1. Ir(111)-(2×2) with 0.25 ML of O in fcc sites, N atom (bonded to O and Co, and to Ir of the surface) of intact adsorbed Co(CO)3(NO), 0.98 nm⁻² coverage: PBEsol ΔSCF on r2SCAN+rVV10 geometries (remark: not checked against measurements; partly dissociated, with a bond stretched by over 18%; at best metastable, as a reacted form is lower) N 1s BE shift (adsorbate-free surface WF added, ref. N bound to O and Co in Co(CO)3(NO) gas) -2.80 eV
2. SiO2 over Si3N4, N atom (bonded to 1 N at 1.45 Å and 2 Si at 1.69 to 1.73 Å; 2.6 Å from the defect's centre; 5.2 Å into the amorphous Si3N4 from the interface) at interstitial O (charge 0; 2.9 Å into the amorphous Si3N4 from the interface) in a stack: r2SCAN ΔSCF on HSE06 geometries (remark: atoms' shifts narrowly missed their lab check; one small model of the interface; atoms move off their sites) N 1s core-level shift with respect to the mean binding energy in the interior of a-Si3N4 without the defect 1.15 eV
3. monoclinic ZrO2 (P21/c), Ga on Zr's site next to N on O's site, charge +2, on the O site with 3 Zr at 2.05 to 2.16 Å, atom: N with 2 O at 1.42 to 1.46 Å, 1 Ga at 1.91 Å and 1 Zr at 2.43 Å, part of the defect: HSE06 ΔSCF on r2SCAN geometries (remark: such values missed their lab check) ΔE_B(N 1s) relative to N_O (q = -1) 6.20 eV
4. α-cristobalite SiO2(101) surface with 4.9 single silanol groups per nm², N atom (in H5N2Si; bonded to H, N and Si) of the adsorbed product of the step O-SiH3* + N2H4 → O-SiH2(NHNH2)* + H2 (earlier: SiH3(NiPr2) binds at O-H and loses NiPr2 as HNiPr2), 0.61 nm⁻² coverage: HSE06 ΔSCF on r2SCAN+rVV10 geometries (remark: not checked against measurements; the product may have lower forms) N 1s binding energy shift relative to N bonded to 2 H and N in gas-phase N2H4 -0.64 eV
5. Si3N4 on polar Al0.25Ga0.75N surfaces, N atom (bonded to 3 Si at 1.65 to 1.71 Å; 4.6 Å from the defect's centre; 3.7 Å into the amorphous Si3N4 from the interface at the N face (000-1) of Al0.25Ga0.75N) at an N vacancy (charge -1; 0.8 Å into the Al0.25Ga0.75N from the interface at the N face (000-1) of Al0.25Ga0.75N) in a stack: HSE06 ΔSCF (remark: atoms' shifts narrowly missed their lab check; one small model of the interface) N 1s CLS vs. the same atom with the defect absent -0.36 eV
6. β-Si3N4(0001) (6.0 NH2/nm², 6.0 NH/nm²), N atom (in C6H18N3Si; bonded to 2 C and Si; one of 3 alike) of the adsorbed product of the step N-H* + SiH(NMe2)3 → N-Si(NMe2)3* + H2, 0.67 nm⁻² coverage: HSE06 ΔSCF on r2SCAN+rVV10 geometries (remark: not checked against measurements; the product may have lower forms) N 1s XPS chemical shift vs. gas-phase SiH[N(CH3)2]3 (N bonded to 2 C and Si) -1.22 eV
7. a-Ta2O5 between two TiN(001) contacts (5.2 extra O/nm²), N atom (bonded to 4 Ti at 1.95 to 2.04 Å; 2.8 Å from the defect's centre; in the electrode's outer plane) at interstitial O (1.8 Å into the amorphous Ta2O5 from the electrode's outer plane) in a stack: PBEsol ΔSCF on r2SCAN geometries (remark: atoms' shifts narrowly missed their lab check; one small model of the interface; includes a wider rearrangement of the stack; atoms move off their sites) N 1s CLS vs. the same atom with the defect absent -0.62 eV, initial-state N 1s binding energy shift relative to the same atom in the defect-free structure -0.60 eV, core-hole screening contribution to the N 1s shift with respect to the same atom in the absence of the defect -0.02 eV
8. bare TiN(100), N atom (in C12H29N3Ta; bonded to C and Ta, and to Ti of the surface) of the adsorbed product of the step Ta(NtBu)(NEt2)3 → Ta(NtBu)(NEt2)2* + NEt2*, coverage 0.86 per nm²: r2SCAN ΔSCF on r2SCAN+rVV10 geometries (remark: not checked against measurements; the product may have lower forms; the hole is probably overscreened in this small cell) core-level N 1s binding-energy shift (relative to N bonded to C and Ta in gaseous Ta(NtBu)(NEt2)3, after adding the adsorbate-free surface's work function) -1.39 eV, final-state (screening) part of the N 1s shift (relative to N bonded to C and Ta in gaseous Ta(NtBu)(NEt2)3, after adding the adsorbate-free surface's work function) -2.08 eV
9. bare α-Al2O3(0001), N atom (bonded to 2 C and Ta, and to Al of the surface; N-C 1.48 to 1.49 Å, N-Ta 2.44 Å, N-surface Al 1.94 Å) of intact adsorbed Ta(NMe2)5, coverage 0.73 per nm²: HSE06 ΔSCF on r2SCAN+rVV10 geometries (remark: not checked against measurements; partly dissociated, with a bond stretched by over 18%; at best metastable, as a reacted form is lower) shift of the N 1s binding energy relative to N bonded to 2 C and Ta in gaseous Ta(NMe2)5, mean over 5 alike atoms 0.57 eV
10. bare Pt(111), N atom (in C5H16NSi2; bonded to H and 2 Si, and to Pt of the surface) of reacted SiMe3(NHSiMe3) (split into C5H16NSi2 (on Pt) and CH3 (on Pt)), coverage 0.94 per nm²: RPBE ΔSCF on r2SCAN+rVV10 geometries (remark: not checked against measurements; other products may be lower) core-level N 1s binding-energy shift (relative to N bonded to H and 2 Si in gaseous SiMe3(NHSiMe3), after adding the adsorbate-free surface's work function) 0.40 eV
11. (001) facet of monoclinic-phase HfO2, fluorinated to 7.6 bridging F per nm², N atom (bonded to H and 2 Si) of intact adsorbed SiMe3(NHSiMe3), 0.95 nm⁻² coverage: HSE06 ΔSCF on r2SCAN+rVV10 geometries (remark: not checked against measurements; one of several forms of this termination; the surface is metastable, as it has a lower form) N 1s core-level shift with respect to N with H and 2 Si neighbors in free SiMe3(NHSiMe3) 0.04 eV
12. InP, N_P-S_P associate, charge +1, atom: N with 4 In at 2.22 to 2.27 Å, part of the defect: r2SCAN ΔSCF (remark: such values missed their lab check; one k-point can split like atoms by about 0.3 eV) ΔE_B(N 1s) relative to N_P (q = 0) 0.29 eV, initial-state contribution to the N 1s core-level shift relative to substitutional N on the P site in charge state 0 0.28 eV, core-hole screening contribution to the N 1s binding-energy shift with respect to substitutional N_P with charge 0 0.01 eV